First-principles data

* Ge1 Ti1 Zr1 [Cmcm, No. 63], -1.2% biaxial strain in the (001) plane: PBEsol lattice constant a 3.781 Å, lattice constant b 9.906 Å, lattice constant c 5.636 Å, density 6.661 g/cm³, mean distance to the nearest neighbour 2.635 Å, shortest distance from Ti to its first shell of neighbours 2.595 Å
* theta-Al2Cu: PBE lattice constant a 6.055 Å, lattice constant c 4.886 Å, density 4.357 g/cm³, mean distance to the nearest neighbour 2.538 Å [measured: a = 6.05, c = 4.88 Å (C16), density 4.36 g/cm³ (θ)]
* Mo4Cr4CN7 [P3m1]: PBE (remark: doubtful) lattice constant a 2.784 Å, lattice constant c 21.79 Å, density 7.969 g/cm³, mean distance to the nearest neighbour 2.080 Å, shortest distance from Cr to its first shell of neighbours 2.034 Å, longest distance from Cr to its first shell of neighbours 2.067 Å
* ordered Sc0.5In0.5N [P4/mmm, No. 123], +1% uniaxial strain along [001]: LDA lattice constant a 3.178 Å, lattice constant c 4.606 Å, density 6.702 g/cm³, mean distance to the nearest neighbour 2.247 Å, shortest distance from N to its first shell of neighbours 2.247 Å, longest distance from N to its first shell of neighbours 2.303 Å
* lanthanum lutetium oxide [P3m1, No. 156], +1.2% biaxial strain in the (0001) plane: PBE lattice constant a 3.809 Å, lattice constant c 5.917 Å, density 8.081 g/cm³, mean distance to the nearest neighbour 2.282 Å, shortest distance from La to its first shell of neighbours 2.365 Å, longest distance from La to its first shell of neighbours 2.667 Å
* Al1 Au1 O12 Sb4 [P2/m, No. 10], +0.8% biaxial strain in the (010) plane: PBE lattice constant a 4.609 Å, lattice constant b 9.275 Å, lattice constant c 5.289 Å, density 6.633 g/cm³, mean distance to the nearest neighbour 2.032 Å, shortest distance from O to its first shell of neighbours 1.973 Å
* As1 Ga1 P2 Sb2 [Cm, No. 8]: PBE+D3(BJ) lattice constant a 17.48 Å, lattice constant b 3.801 Å, lattice constant c 9.651 Å, density 4.666 g/cm³, mean distance to the nearest neighbour 2.482 Å, β of the conventional cell 92.37 °
* Bi1 K1 Tl2 [Fm-3m, No. 225]: PBE lattice constant a 8.153 Å, density 8.049 g/cm³, mean distance to the nearest neighbour 3.530 Å
* Cu3 S2 Se2 Ta1 [Cmm2, No. 35], +1% biaxial strain in the (001) plane: PBEsol lattice constant a 7.750 Å, lattice constant b 8.014 Å, lattice constant c 5.496 Å, density 5.776 g/cm³, mean distance to the nearest neighbour 2.346 Å, shortest distance from Se to its first shell of neighbours 2.438 Å
* ordered W0.75Mo0.25O3 [Pmm2, No. 25], +0.75% biaxial strain in the (001) plane: PBE lattice constant a 5.387 Å, lattice constant b 10.78 Å, lattice constant c 3.988 Å, density 6.018 g/cm³, mean distance to the nearest neighbour 1.839 Å, shortest distance from W to its first shell of neighbours 1.771 Å
* WMoTe4 [P-6m2], +1.5% biaxial strain in the (0001) plane: rev-vdW-DF2 lattice constant a 3.588 Å, lattice constant c 13.98 Å, density 8.419 g/cm³, mean distance to the nearest neighbour 2.744 Å, shortest distance from W to its first shell of neighbours 2.746 Å, longest distance from W to its first shell of neighbours 2.746 Å
* Mg2Cd3STe4 [Cm], -1.6% uniaxial strain along [010]: PBE lattice constant a 15.08 Å, lattice constant b 4.466 Å, lattice constant c 11.17 Å, density 4.700 g/cm³, mean distance to the nearest neighbour 2.713 Å, shortest distance from Cd to its first shell of neighbours 2.602 Å